Compound, Symmetry, Case, Method, Result
brownmillerite AlMnSr₂O₅, -, -, r²SCAN+U, isochoric specific heat at 298 K 0.518 J/(g K)
Ba2SnTe3, C2/c, electrons, HSE06 + SOC, Seebeck coefficient at 600 K (doping 1e+18 per cm³) -620 μV/K; Seebeck coefficient at 600 K (doping 1e+19 per cm³) -423 μV/K; Seebeck coefficient at 600 K (doping 1e+20 per cm³) -232 μV/K; Seebeck coefficient at 600 K (doping 1e+21 per cm³) -83 μV/K